Calculations on Cu2AsPO7 [Cm, #8] with r2SCAN and HSE06 (remark: signs depend on the cell's orientation) yield a piezo coefficient d11 of -2.1 pC/N, a piezo coefficient d12 of -0.8 pC/N, a piezo coefficient d13 of 1.3 pC/N, a piezo coefficient d15 of -0.8 pC/N, a piezo coefficient d24 of 0.4 pC/N and a piezo coefficient d26 of -5.7 pC/N.
Calculations on CaCoOS [P63mc] with r2SCAN and HSE06 (remark: signs depend on the cell's orientation) yield a piezo coefficient d15 of 7.7 pC/N, a piezo coefficient d31 of 3.9 pC/N and a piezo coefficient d33 of -4.9 pC/N.
With r2SCAN+rVV10 and r2SCAN, we obtain for pharmacolite (CaHAsO4·2H2O) (remark: signs depend on the cell's orientation) a piezo coefficient d11 of 1.1 pC/N, a piezo coefficient d12 of -0.9 pC/N, a piezo coefficient d13 of 0.9 pC/N, a piezo coefficient d15 of 2.5 pC/N, a piezo coefficient d24 of -0.8 pC/N and a piezo coefficient d26 of -0.3 pC/N.
Calculations on La3MnGaS7 [P6_3, #173] with r2SCAN and HSE06 (remark: signs depend on the cell's orientation) yield a piezo coefficient d14 of 1.4 pC/N, a piezo coefficient d15 of -3.1 pC/N, a piezo coefficient d31 of -17.4 pC/N and a piezo coefficient d33 of 50.1 pC/N.
With DFT-r2SCAN, we obtain for SrGa4O7 [Pmn2_1, #31] (remark: signs depend on the cell's orientation) a piezo coefficient d15 of 9.1 pC/N, a piezo coefficient d24 of 16.9 pC/N, a piezo coefficient d31 of -2.9 pC/N, a piezo coefficient d32 of -3.2 pC/N and a piezo coefficient d33 of 30.8 pC/N.
With DFT-r2SCAN, we obtain for ordered Mg0.5Zn0.5S [Cm, #8] (remark: signs depend on the cell's orientation) a piezo coefficient d11 of -1.5 pC/N, a piezo coefficient d12 of 2.1 pC/N, a piezo coefficient d13 of -0.4 pC/N, a piezo coefficient d15 of -9.6 pC/N, a piezo coefficient d24 of 4.2 pC/N and a piezo coefficient d26 of 6.4 pC/N.
Calculations on ZnGa2Se2S2 [C2] with DFT-r2SCAN (remark: signs depend on the cell's orientation) yield a piezo coefficient d14 of -0.5 pC/N, a piezo coefficient d16 of 2.8 pC/N, a piezo coefficient d21 of 1.2 pC/N, a piezo coefficient d22 of 0.3 pC/N, a piezo coefficient d23 of -1.3 pC/N and a piezo coefficient d25 of 0.0 pC/N.
Calculations on Ca5TiN4F2 [Amm2, #38] with DFT-r2SCAN (remark: signs depend on the cell's orientation) yield a piezo coefficient d15 of 27.5 pC/N, a piezo coefficient d24 of -56.7 pC/N, a piezo coefficient d31 of 7.1 pC/N, a piezo coefficient d32 of -8.0 pC/N and a piezo coefficient d33 of 0.5 pC/N.